Computed values

α-cristobalite SiO2(101) with 4.9 single silanols per nm², band of the umbrella of CH3 bonded to Hf (one mode per cell) at the reacting site after the step O-H* + HfCp2Me2 → O-Hf(C5H5)2Me* + CH4, 1.6 nm² cell | r2SCAN+rVV10 (remark: not checked against measurements; the product may have lower forms) | infrared band strength per cell for out-of-plane polarisation 0.0 km/mol